DFT results

At the BEEF-vdW level, Ni_Pt in Sr₅Pt₂Sn in Fmmm, no. 69 (substitution level 1/8) (remark: doubtful: it includes the strain energy of another functional's geometry) shows a substitution energy E_sub of 1.90 eV.
At the PBEsol level, Au_Cd in BeCd₄Te₅ in I4̄, no. 82 (substitution level 1/12) shows a substitution energy E_sub of 1.34 eV.
According to PBEsol, Zn_Pt (site 1 of 4) in CoPt₄Ni₃Si₈ in Pm, no. 6 (substitution level 1/8) has a substitution energy E_sub of 2.31 eV.
According to OFR2, Ce_Ba in BaTiO₃ in Amm2, no. 38 (substitution level 1/6) (remark: doubtful: it includes the strain energy of another functional's geometry) has a substitution energy E_sub of -0.51 eV.
At the PBEsol level, P substituting for N in Zr3SnN in Cmcm (1 in 6) shows a substitution energy E_sub of 1.48 eV.
According to HSE06, C substituting for As (site 1 of 3) in AgSn2As3 in Cc (1 in 18) (remark: doubtful: it includes the strain energy of another functional's geometry) has a substitution energy E_sub of 3.15 eV.
According to LDA, Cl substituting for Se in Nb5Se4 in I4/m (1 in 12) (remark: doubtful: it includes the strain energy of another functional's geometry) has a substitution energy E_sub of 0.52 eV.
According to N12, Na substituting for Sr in SrCuO2 in Cmcm (1 in 8) (remark: doubtful: it includes the strain energy of another functional's geometry) has a substitution energy E_sub of 2.90 eV.
According to LDA, Sn_Mg in Mg₄Pd₃In in P4/mmm, no. 123 (substitution level 1/16) (remark: doubtful: it includes the strain energy of another functional's geometry) has a substitution energy E_sub of 0.36 eV.
At the PBEsol level, Ag_Pt (next to 4 Al and 8 Pt) in ScPt₆Al in P4/mmm, no. 123 (substitution level 1/24) shows a substitution energy E_sub of 0.69 eV.
According to optPBE-vdW, S_N (site 2 of 2) in Ta₂N in P3̄1m, no. 162 (substitution level 1/9) (remark: doubtful: it includes the strain energy of another functional's geometry) has a substitution energy E_sub of 3.06 eV.
At the rVV10 level, Ni_Bi (site 2 of 2) in GeBi₄Te₇ in P3̄m1, no. 164 (substitution level 1/12) shows a substitution energy E_sub of 1.47 eV.
At the PBEsol level, B_Si in orthorhombic MgSiN₂ in Pna2₁, no. 33 (substitution level 1/8) shows a substitution energy E_sub of 3.60 eV.
According to HSE06, Zn_In in MgZr₄InC₂ in P6̄m2, no. 187 (substitution level 1/4) has a substitution energy E_sub of 0.99 eV.
According to LDA, Rh_Ge in GeS₂ in I4̄2d, no. 122 (substitution level 1/10) (remark: doubtful: it includes the strain energy of another functional's geometry) has a substitution energy E_sub of 2.04 eV.
At the optPBE-vdW level, Pt_Cu (next to 8 Cu and 4 Rh) in Rh₂Cu₅ in P1̄, no. 2 (substitution level 1/20) (remark: doubtful: it includes the strain energy of another functional's geometry) shows a substitution energy E_sub of -0.28 eV.
At the WC level, a substitutional Rb impurity at the K site (site 1 of 2) in KSe (dipotassium diselenide) in P-62m (1 in every 18 substituted) (remark: doubtful: it includes the strain energy of another functional's geometry) shows a substitution energy E_sub of 0.01 eV.
At the MACE-MPA-0 (machine-learned potential) level, P_As (site 2 of 2) in In₃N₂As in P3m1, no. 156 (substitution level 1/6) shows a substitution energy E_sub of -0.22 eV.
At the r2SCAN level, Sb substituting for Pt in CsHPtF6 in C2 (1 in 4) (remark: doubtful) shows a substitution energy E_sub of -3.73 eV.
At the PET-OMAD-S (machine-learned potential) level, Sn_Ta (site 1 of 2) in Zr₂Ta₂MoC₅ in Cm, no. 8 (substitution level 1/6) shows a substitution energy E_sub of 5.32 eV.
At the MS0 level, Zr_La (9-fold site) in ordered La₄As₂.₅P₀.₅ in I4̄, no. 82 (substitution level 1/16) (remark: doubtful: it includes the strain energy of another functional's geometry) shows a substitution energy E_sub of 1.16 eV.
At the HSE06 level, Si substituting for Al in RuCu3Al8 in Pm-3m (1 in 32) shows a substitution energy E_sub of 0.16 eV.
At the HSE06 level, Sn_Ga (site 1 of 2) in CaGa₄O₇ in C2/c, no. 15 (substitution level 1/8) shows a substitution energy E_sub of 3.10 eV.
At the PBEsol level, Ge_Si (9-fold site) in Nb₅Si₃ in Fmmm, no. 69 (substitution level 1/12) shows a substitution energy E_sub of 0.60 eV.